[r²SCAN] orthorhombic MnFe3In2 (space group Cmmm): volume per atom = 15 Å^3/atom
[r²SCAN] tetragonal SrZnIn3 (space group I4mm), (110) facet: work function Φ = 3.6 eV
[r²SCAN] monoclinic Pb2MoO5 (space group C2/m): incompressibility = 35 GPa
[the study of adsorption in HSE06+D4 (starting from r2SCAN's structures)] triclinic Nb7Te6 (space group P-1), (110) facet: H adsorption energy (HSE06+D4) = -0.39 eV
[r²SCAN] tetragonal Ca2TiO4 (space group I4/mmm), (001) facet: surface energy γ = 1.0 J/m2
[r²SCAN] Y3Rh (space group Pnma): volume per atom = 27 Å^3/atom
[r²SCAN] monoclinic MgIn (space group Pm), no spin: enthalpy of formation = -0.1 eV atom⁻¹
[HSE06+D3] In3GaSb4 (space group P-43m): enthalpy of formation = -0.1 eV atom⁻¹
[DD-r2SCANH with spin-orbit coupling] rhombohedral GaSiTe (space group R-3m): E_g^dir − E_g (DD-r2SCANH) = 0.46 eV
[GGA-PBEsol] orthorhombic SrPdIn (space group Pnma): incompressibility = 61 GPa
[r²SCAN] cubic CuIn5Se4S4 (space group F-43m): density ρ = 5.36 g/cc, energy relative to the most stable decomposition products = 30 meV/atom, cohesive energy of the solid = 3.36 eV atom⁻¹
[r²SCAN] L21 Co2TiGe, (211) facet: surface energy γ = 2.5 J/m2
[r2SCAN+U] O3-type NaCrO2: incompressibility = 137 GPa
[r²SCAN] orthorhombic Ag2S (space group P212121) (remark: with most of the surface rearranged): equilibrium crystal shape (ECS) flatness = 1.127, degree of sphericity of the equilibrium crystal habit = 0.94
[GGA-PBEsol] hexagonal Zr5CuIn3 (space group P-62m): density ρ = 7.68 g/cc, energy relative to the most stable decomposition products = 48 meV/atom, Fermi-level density of states = 1.05 per eV per atom
[r²SCAN] tetragonal Ba4LaO5 (space group I4): density ρ = 6.29 g/cc, energy relative to the most stable decomposition products = 28 meV/atom, cohesive energy of the solid = 5.46 eV atom⁻¹, Fermi-level density of states = 0.21 per eV per atom